First-principles data

[PBEsol] CaCuBi(010) slab (Pnma, orthorhombic), 9.2 Å thick film: surface energy per unit area = 0.78 J m-2
[HISS] tetragonal YSi₂(110) slab, 13.8 Å thick film: work function = 3.97 eV; vs measured: YSi2 (phase not stated): work function = 3.48 eV (thermionic emission)